Computed values

Calculations on Ta$_2$Eu$_2$O$_7$Cl$_2$ (C2/m, #12) with DFT-r2SCAN yield an E$_{VBM}$ − E$_{VBM}$(opposite spin) of 0.26 eV and an absolute difference between majority- and minority-spin CBM energies of 3.05 eV.

Calculations on Li$_4$Co$_3$MnP$_4$O$_{16}$ (Pm, #6) with r²SCAN+U yield an E$_{VBM}$ − E$_{VBM}$(opposite spin) of 0.49 eV and an absolute difference between majority- and minority-spin CBM energies of 0.06 eV.